According to DFT (PBEsol), WGe2 (I4/mmm) (under uniaxial strain of -1% in the [110] direction) has a volume of 14.8 Å³ per atom.

At the r2SCAN meta-GGA level, In3AuBi4 (I-42m) shows a density of 7.732 g/cm³, a mean distance to the nearest neighbour of 2.826 Å, a lattice constant a of 6.566 Å, a lattice constant c of 13.72 Å and a mean distance from the Bi site to its 4 nearest neighbours of 2.888 Å.

According to DD-PBE0, NaGaIn2Br6 (R-3) (constrained to the NaGaIn2Cl6 lattice) has a calculated smallest direct gap of 3.352 eV.

At the r2SCAN meta-GGA level, delafossite PdCoO2 (R-3m) shows a density of states within about 0.2 eV of the Fermi level of 0.127 states/eV per atom.

According to PBEsol+DMFT, Hf2NbRh6Zn3 (Immm) has a largest lasting moment of a d shell in the paramagnet of 0.129 μB, a largest instantaneous moment of a d shell of 1.680 μB and a mass enhancement of the quasiparticles of 1.092.

At the r2SCAN+D3(BJ) level, PtNO2F6 (Cmmm) (at 2 GPa) (remark: doubtful: two programs disagree under rVV10) shows a lattice constant a of 6.381 Å and a change in volume of -6.815 %.

At the r2SCAN meta-GGA level, Sc2InGaO6 (P-3m1) (-3% strain along the [0001] axis, no transverse cell relaxation) shows a lowest optical phonon at the zone centre (negative if imaginary) of 83.51 cm⁻¹.

According to r2SCAN meta-GGA, Mo2PtRh (Pmm2) has a density of 13.76 g/cm³, a mean distance to the nearest neighbour of 2.725 Å, a lattice constant a of 2.728 Å, a lattice constant b of 4.439 Å, a lattice constant c of 4.884 Å and a mean distance from the Rh site to its 12 nearest neighbours of 2.755 Å.

According to PET-OMat-S+D3(BJ) (machine-learned potential), InAl6P4Sb3 (Cm) has a transverse speed of sound in a polycrystal of 3.007 km/s and an elastic Debye temperature of 344.9 K.

At the HSE06 hybrid DFT level, Hf3Ge3N8 (R-3m) shows a calculated band gap of 2.49 eV.

At the MS0 level, Ba4Ga4Al3Si (I-42m) (remark: doubtful) shows a density of states within about 0.4 eV of the Fermi level of 0.369 states/eV per atom.

At the HSE06 hybrid DFT level, Pb2HgZnS4 (P3m1) (constrained to the Cd2HgZnS4 lattice) shows a mean distance to the nearest neighbour of 2.469 Å and a mean distance from the Pb site to its 4 nearest neighbours of 2.680 Å.